Relaxed structures from a DFT study of interstitial Al in Al2O3 (R-3c)

They can include metastable forms, forms that only their symmetry keeps from distorting, and reference structures, such as a clean host or a free molecule. Many lattices were held, and may come from another functional. Learned potentials proposed many of the starting structures, and made any amorphous part.

A supercell with the defect (33 Al and 48 O atoms, charge +3), relaxed in r2SCAN:
81
Lattice="4.7596 8.2438 0 9.5191 0 0 4.7596 -2.7479 -8.6642" pbc="T T T"
Al 14.277 0.01 -8.416
Al 11.907 4.118 -8.416
Al 16.651 4.116 -8.416
O 5.709 -1.358 -7.573
O 10.318 -1.29 -7.568
O 12.599 -0.122 -7.563
O 8.001 -0.047 -7.567
O 10.236 1.34 -7.567
O 14.984 1.488 -7.58
O 8.085 2.729 -7.564
O 12.833 2.767 -7.581
O 10.247 3.978 -7.572
O 15.017 3.99 -7.58
O 12.632 5.639 -7.563
O 17.358 5.625 -7.573
Al 7.071 1.415 -6.762
Al 11.969 1.412 -6.761
Al 14.276 5.417 -6.761
Al 9.519 5.496 -6.74
Al 9.519 0 -6.498
Al 14.279 2.748 -6.256
Al 7.069 -1.412 -6.235
Al 11.967 -1.415 -6.235
Al 9.522 2.827 -6.235
O 4.054 -1.488 -5.416
O 8.802 -1.339 -5.429
O 11.037 0.047 -5.429
O 6.44 0.123 -5.433
O 8.72 1.29 -5.429
O 13.329 1.358 -5.423
O 6.439 2.619 -5.424
O 11.166 2.605 -5.433
O 8.781 4.254 -5.416
O 13.55 4.266 -5.424
O 10.965 5.477 -5.416
O 15.713 5.516 -5.433
Al 4.761 -0.009 -4.58
Al 7.147 4.128 -4.58
Al 11.89 4.126 -4.58
Al 9.519 0.001 -4.188
Al 7.116 1.371 -4.072
Al 11.907 1.396 -4.072
Al 9.519 5.496 -4.068
Al 14.293 5.478 -4.072
O 3.272 -0.014 -3.279
O 5.469 1.245 -3.295
O 7.894 2.843 -3.279
O 12.621 2.886 -3.295
O 5.706 4.114 -3.296
O 10.447 4.118 -3.251
O 7.862 5.381 -3.25
O 12.629 5.417 -3.279
O 10.247 6.99 -3.25
O 8.038 0.036 -3.164
O 10.29 1.264 -3.163
O 14.987 6.945 -3.162
Al 4.759 2.748 -2.593
Al 9.524 2.767 -2.387
Al 7.153 6.856 -2.387
Al 11.88 6.865 -2.387
Al 4.755 -0.019 -1.945
Al 7.158 4.127 -1.945
Al 11.885 4.136 -1.945
Al 9.519 0 -1.739
O 3.989 1.484 -1.169
O 6.24 2.712 -1.168
O 4.052 4.047 -1.17
O 6.384 -0.095 -1.053
O 11.007 2.762 -1.053
O 8.791 4.002 -1.082
O 6.409 5.575 -1.053
O 11.176 5.611 -1.082
O 8.591 6.874 -1.081
O 1.657 -0.138 -1.037
O 8.81 1.503 -1.037
O 13.332 6.878 -1.036
Al 2.371 1.353 -0.26
Al 7.163 1.377 -0.26
Al 4.745 5.514 -0.26
Al 9.519 5.496 -0.264
Al 4.76 2.747 -0.144

A supercell with the defect (33 Al and 48 O atoms, charge +3), relaxed in HSE06:
81
Lattice="4.7596 8.2438 0 9.5191 0 0 4.7596 -2.7479 -8.6642" pbc="T T T"
Al 14.278 0.009 -8.415
Al 11.907 4.118 -8.415
Al 16.651 4.117 -8.415
O 5.709 -1.358 -7.573
O 10.317 -1.29 -7.568
O 12.599 -0.123 -7.563
O 8.001 -0.047 -7.567
O 10.237 1.339 -7.567
O 14.984 1.489 -7.581
O 8.086 2.729 -7.564
O 12.833 2.767 -7.581
O 10.247 3.978 -7.573
O 15.017 3.99 -7.58
O 12.631 5.64 -7.563
O 17.358 5.626 -7.572
Al 7.072 1.416 -6.763
Al 11.969 1.411 -6.762
Al 14.275 5.418 -6.762
Al 9.519 5.496 -6.74
Al 9.519 0 -6.498
Al 14.279 2.748 -6.256
Al 7.069 -1.41 -6.234
Al 11.966 -1.416 -6.233
Al 9.523 2.826 -6.234
O 4.054 -1.488 -5.416
O 8.802 -1.339 -5.429
O 11.037 0.047 -5.429
O 6.439 0.123 -5.433
O 8.721 1.29 -5.428
O 13.329 1.359 -5.423
O 6.44 2.618 -5.424
O 11.167 2.604 -5.433
O 8.781 4.254 -5.416
O 13.551 4.266 -5.424
O 10.965 5.477 -5.416
O 15.712 5.515 -5.432
Al 4.76 -0.009 -4.581
Al 7.147 4.127 -4.582
Al 11.891 4.126 -4.581
Al 9.519 0.001 -4.187
Al 7.115 1.371 -4.071
Al 11.908 1.396 -4.071
Al 9.519 5.496 -4.067
Al 14.293 5.478 -4.071
O 3.272 -0.014 -3.28
O 5.468 1.245 -3.295
O 7.894 2.843 -3.279
O 12.621 2.887 -3.295
O 5.706 4.114 -3.296
O 10.447 4.118 -3.25
O 12.63 5.416 -3.279
O 8.038 0.037 -3.163
O 10.29 1.264 -3.162
O 7.862 5.38 -3.25
O 14.986 6.946 -3.162
O 10.247 6.991 -3.25
Al 4.759 2.748 -2.596
Al 9.523 2.767 -2.389
Al 7.153 6.857 -2.388
Al 11.88 6.865 -2.388
Al 4.755 -0.019 -1.943
Al 7.158 4.127 -1.944
Al 11.885 4.135 -1.944
Al 9.519 0 -1.736
O 3.988 1.484 -1.17
O 6.24 2.712 -1.169
O 4.052 4.046 -1.17
O 6.385 -0.095 -1.053
O 11.007 2.762 -1.053
O 8.791 4.001 -1.082
O 6.408 5.576 -1.053
O 11.177 5.612 -1.082
O 8.591 6.874 -1.082
O 1.657 -0.138 -1.037
O 8.81 1.503 -1.037
O 13.332 6.878 -1.036
Al 2.371 1.352 -0.261
Al 7.163 1.378 -0.261
Al 4.745 5.514 -0.261
Al 9.519 5.496 -0.265
Al 4.76 2.748 -0.145

A supercell with the defect (33 Al and 48 O atoms, charge +3), relaxed in PBEsol:
81
Lattice="4.7596 8.2438 0 9.5191 0 0 4.7596 -2.7479 -8.6642" pbc="T T T"
Al 14.275 0.01 -8.413
Al 11.909 4.12 -8.412
Al 16.651 4.114 -8.412
O 5.709 -1.358 -7.575
O 10.321 -1.292 -7.573
O 12.595 -0.124 -7.562
O 7.997 -0.049 -7.572
O 10.236 1.344 -7.573
O 14.98 1.489 -7.579
O 8.088 2.726 -7.564
O 12.836 2.77 -7.579
O 10.247 3.977 -7.574
O 15.018 3.987 -7.578
O 12.632 5.643 -7.563
O 17.357 5.626 -7.574
Al 7.071 1.413 -6.764
Al 11.967 1.413 -6.763
Al 14.277 5.418 -6.763
Al 9.519 5.496 -6.746
Al 9.519 0 -6.498
Al 14.279 2.748 -6.251
Al 7.071 -1.413 -6.233
Al 11.967 -1.413 -6.232
Al 9.52 2.826 -6.233
O 4.058 -1.489 -5.418
O 8.802 -1.344 -5.423
O 11.041 0.049 -5.424
O 6.443 0.124 -5.434
O 8.718 1.292 -5.423
O 13.329 1.358 -5.422
O 6.441 2.618 -5.423
O 11.166 2.601 -5.433
O 8.78 4.257 -5.418
O 13.55 4.267 -5.422
O 10.962 5.474 -5.418
O 15.71 5.518 -5.433
Al 4.763 -0.01 -4.584
Al 7.146 4.13 -4.584
Al 11.889 4.124 -4.584
Al 9.519 0.001 -4.185
Al 7.119 1.372 -4.071
Al 11.907 1.393 -4.07
Al 9.519 5.496 -4.068
Al 14.29 5.48 -4.071
O 3.274 -0.018 -3.282
O 5.469 1.241 -3.296
O 7.896 2.846 -3.281
O 12.617 2.888 -3.296
O 5.709 4.117 -3.296
O 10.446 4.117 -3.253
O 7.861 5.382 -3.252
O 12.625 5.417 -3.281
O 10.248 6.991 -3.252
O 8.037 0.04 -3.155
O 10.294 1.263 -3.154
O 14.984 6.943 -3.155
Al 4.759 2.748 -2.598
Al 9.524 2.767 -2.387
Al 7.154 6.856 -2.387
Al 11.879 6.865 -2.387
Al 4.755 -0.019 -1.945
Al 7.159 4.127 -1.945
Al 11.885 4.136 -1.945
Al 9.52 0 -1.734
O 3.985 1.485 -1.178
O 6.241 2.708 -1.177
O 4.055 4.049 -1.177
O 6.383 -0.098 -1.051
O 11.005 2.766 -1.051
O 8.79 4.001 -1.08
O 6.413 5.575 -1.051
O 11.177 5.61 -1.08
O 8.592 6.875 -1.079
O 1.661 -0.14 -1.036
O 8.81 1.507 -1.036
O 13.329 6.875 -1.036
Al 2.371 1.356 -0.262
Al 7.16 1.376 -0.261
Al 4.748 5.512 -0.261
Al 9.519 5.496 -0.264
Al 4.76 2.747 -0.147

A supercell with the defect (33 Al and 48 O atoms, charge +3), relaxed in RPBE:
81
Lattice="4.7596 8.2438 0 9.5191 0 0 4.7596 -2.7479 -8.6642" pbc="T T T"
Al 14.275 0.01 -8.413
Al 11.909 4.121 -8.413
Al 16.652 4.113 -8.413
O 5.705 -1.358 -7.574
O 10.319 -1.297 -7.576
O 12.598 -0.121 -7.563
O 7.995 -0.045 -7.575
O 10.241 1.344 -7.576
O 14.982 1.485 -7.579
O 8.084 2.726 -7.564
O 12.832 2.77 -7.579
O 10.25 3.982 -7.574
O 15.021 3.99 -7.578
O 12.634 5.639 -7.563
O 17.36 5.622 -7.573
Al 7.071 1.414 -6.764
Al 11.968 1.413 -6.763
Al 14.277 5.417 -6.763
Al 9.519 5.496 -6.745
Al 9.519 0 -6.498
Al 14.279 2.748 -6.251
Al 7.07 -1.413 -6.234
Al 11.968 -1.414 -6.232
Al 9.52 2.827 -6.234
O 4.056 -1.485 -5.417
O 8.797 -1.344 -5.421
O 11.044 0.046 -5.421
O 6.441 0.121 -5.434
O 8.719 1.297 -5.42
O 13.333 1.358 -5.422
O 6.438 2.622 -5.423
O 11.164 2.605 -5.433
O 8.777 4.254 -5.418
O 13.548 4.262 -5.423
O 10.966 5.474 -5.417
O 15.714 5.518 -5.432
Al 4.764 -0.01 -4.583
Al 7.146 4.131 -4.584
Al 11.889 4.123 -4.583
Al 9.519 0.001 -4.183
Al 7.119 1.373 -4.071
Al 11.908 1.392 -4.071
Al 9.519 5.496 -4.067
Al 14.289 5.48 -4.071
O 3.27 -0.018 -3.282
O 5.471 1.244 -3.296
O 7.898 2.843 -3.281
O 12.619 2.885 -3.295
O 5.705 4.117 -3.296
O 10.442 4.117 -3.252
O 7.863 5.385 -3.252
O 12.627 5.42 -3.281
O 10.25 6.987 -3.252
O 8.033 0.04 -3.157
O 10.296 1.267 -3.156
O 14.986 6.939 -3.156
Al 4.759 2.748 -2.599
Al 9.524 2.768 -2.387
Al 7.154 6.856 -2.387
Al 11.88 6.864 -2.387
Al 4.755 -0.019 -1.945
Al 7.159 4.127 -1.945
Al 11.884 4.136 -1.945
Al 9.52 0 -1.733
O 3.983 1.481 -1.176
O 6.245 2.708 -1.175
O 4.052 4.052 -1.176
O 6.38 -0.095 -1.051
O 11.009 2.766 -1.05
O 8.788 4.005 -1.08
O 6.411 5.571 -1.051
O 11.175 5.607 -1.08
O 8.596 6.875 -1.08
O 1.659 -0.137 -1.037
O 8.808 1.504 -1.036
O 13.333 6.875 -1.036
Al 2.371 1.356 -0.261
Al 7.16 1.375 -0.261
Al 4.749 5.512 -0.261
Al 9.519 5.496 -0.265
Al 4.76 2.747 -0.149
